Computed values

When CdCsLuTe3 [Cmcm, #63] is calculated with r²SCAN, the ρ is 5.92 g/cm3, the E_compound − E_competing phases is -9 meV per atom and the cohesive energy is 3.40 eV per atom. When it is measured, the density is 6.106 g/cm³ (orthorhombic, calculated from X-ray cell).